Computed values

HSE06 (partly with r²SCAN force constants) + T-matrix run on InP, interstitial B atom, charge state +1 (remark: not checked against measurements; the defect's scattering is probably a little low; a charged defect's resonance can depend on the cell's size) finished: minimum resonant phonon-scattering frequency, sharp or broad, from the phase shifts δ(ω) = 1.6 THz
HSE06 (partly with r²SCAN force constants) + T-matrix run on zinc-blende Ge0.5Si0.5, Er replacing Si, ordered supercell, defect charge +1, Er displaced from the lattice site after relaxation (remark: not checked against measurements; rough, as its electronic state depends on the k-points; the real, disordered material conducts heat much less well) finished: minimum resonant phonon-scattering frequency, sharp or broad, from the phase shifts δ(ω) = 1.2 THz
r²SCAN + T-matrix run on 3C-SiC (space group F-43m), Y replacing Si, charge state q = 0, spin S = 1/2 (remark: not checked against measurements; leaves out scattering by the defect's spin or reorientation) finished: minimum resonant phonon-scattering frequency, sharp or broad, from the phase shifts δ(ω) = 3.5 THz
r²SCAN + T-matrix run on rutile SnO2 (space group P42/mnm), Mg on Sn's site, charge -2 (remark: not checked against measurements; the defect's scattering is probably a little low; a charged defect's resonance can depend on the cell's size) finished: minimum resonant phonon-scattering frequency, sharp or broad, from the phase shifts δ(ω) = 4.7 THz
r²SCAN + T-matrix run on AlN, Se replacing N, charge state +1 (remark: not checked against measurements; the defect's scattering is probably a little low; a charged defect's resonance can depend on the cell's size) finished: minimum resonant phonon-scattering frequency, sharp or broad, from the phase shifts δ(ω) = 3.9 THz
HSE06 (partly with r²SCAN force constants) + T-matrix run on MgO (space group Fm-3m), Pd on Mg's site, charge +2 (remark: not checked against measurements; the defect's scattering is probably a little low; a charged defect's resonance can depend on the cell's size) finished: minimum resonant phonon-scattering frequency, sharp or broad, from the phase shifts δ(ω) = 11 THz
PBEsol (partly with r²SCAN force constants) + T-matrix run on alpha-Al2O3, W replacing Al, charge-neutral, N↑ − N↓ = 3 (remark: not checked against measurements; leaves out scattering by the defect's spin or reorientation) finished: minimum resonant phonon-scattering frequency, sharp or broad, from the phase shifts δ(ω) = 3.8 THz
PBEsol (partly with r²SCAN force constants) + T-matrix run on monoclinic Ga2O3, interstitial Fe atom, charge state +1, 3 unpaired electrons (remark: not checked against measurements; the defect's scattering is probably a little low; a charged defect's resonance can depend on the cell's size; leaves out scattering by the defect's spin or reorientation; rough, as an atom is too loosely held to be harmonic) finished: minimum resonant phonon-scattering frequency, sharp or broad, from the phase shifts δ(ω) = 1.1 THz
r²SCAN + T-matrix run on cubic BP, interstitial F atom, charge state +1 (remark: not checked against measurements; rough, as an atom is too loosely held to be harmonic; its structure depends on the supercell's size) finished: minimum resonant phonon-scattering frequency, sharp or broad, from the phase shifts δ(ω) = 0.94 THz
PBEsol (partly with r²SCAN force constants) + T-matrix run on Ge, substitutional Ni dopant, neutral charge state (remark: not checked against measurements; rough, as its electronic state depends on the k-points; the host's gap nearly or wholly closes in this functional; rough, as an atom is too loosely held to be harmonic; the force constants are rough) finished: minimum resonant phonon-scattering frequency, sharp or broad, from the phase shifts δ(ω) = 0.70 THz
PBEsol (partly with r²SCAN force constants) + T-matrix run on ZnInGaO4 (space group R3m), Si replacing O, ordered supercell, O site with 1 Zn + 3 In neighbours, charge state +4, Si relaxed off-site (interstitial–vacancy-like) (remark: not checked against measurements; the defect's scattering is probably a little low; a charged defect's resonance can depend on the cell's size; the real, disordered material conducts heat much less well; rough, as an atom is too loosely held to be harmonic) finished: minimum resonant phonon-scattering frequency, sharp or broad, from the phase shifts δ(ω) = 1.1 THz
r²SCAN + T-matrix run on GaN, In replacing Ga, neutral charge state (remark: not checked against measurements) finished: minimum resonant phonon-scattering frequency, sharp or broad, from the phase shifts δ(ω) = 3.8 THz